Simulation summary

GGA-PBEsol gives a (010) slab of lithium tantalate (LiTaO<sub>3</sub>) (Cmcm) (11.3 Å slab) an E<sub>vac</sub> − E<sub>F</sub> of 5.38 eV.